DFT results

CaCo₆Ge₃Si₃ (P-6m2, no. 187), under 3 GPa
functional: RPBE
density of electronic states g(E) within roughly 0.4 eV on either side of the Fermi level: 0.608 states/eV per atom

ordered TiS₀.₂₅Se₁.₇₅ (Pm, no. 6)
functional: PBE+D3(BJ)
density of electronic states g(E) within roughly 0.4 eV on either side of the Fermi level: 0.406 states/eV per atom